* orthorhombic CrWB2(010) slab (space group Amm2), 6.1 Å thick: rVV10 (remark: doubtful) work function Φ 4.98 eV
* In10AlGaN12 (space group I-42m): GFN1-xTB (tight binding) K0 80 GPa
* FeB-type HfSi (space group Pnma), (001) surface, 13.0 Å film: PW91 (remark: doubtful: it includes the strain energy of another functional's geometry) E_surf 2.30 J m-2
* trigonal ordered Cd0.5Mg0.5S0.5Te0.5 (space group P3m1): DFT-HSE06 calculated electronic band gap 1.46 eV
* orthorhombic IrNiGe2(100) slab (space group Pmn21), 5.4 Å thick: DFT-PBEsol density of states within about 0.4 eV of the Fermi energy 0.528 states/eV per atom
* luzonite-type In3GaAs4 (space group P-43m), neutral As vacancy, 32-atom cell, from the pure elements: DFT (LDA) E_f 2.57 eV
* VNbC2 (space group R-3m), (10-10) surface, 3.5 Å film: BLYP density of states within about 0.2 eV of the Fermi energy 0.586 states/eV per atom
* CoO, (001) film, about 12 Å thick, with Mn for the outermost Co: DFT-PBEsol (remark: doubtful) spin polarization near the Fermi level -70.90 %
* orthorhombic Ca3NAs(001) slab, 10.0 Å thick: DFT-PBE E_vac − E_VBM 1.26 eV
* nickel monosilicide, thin (001)-oriented layer, about 11 Å thick, with palladium in place of the outermost nickel: DFT-PBEsol work function Φ 4.57 eV
* γ-TiAl (space group P4/mmm), (110) surface, 17.9 Å film: DFT-PBE average nearest-neighbor distance ⟨dNN⟩ 2.803 Å, film thickness t from the outermost nuclear positions 15.91 Å, shortest nearest-neighbor distance 2.780 Å
* monoclinic ordered In0.25Al0.75As0.75Sb0.25 (space group Cm): MACE-MPA-0 (machine-learned potential) formation energy from the elements -0.33 eV/atom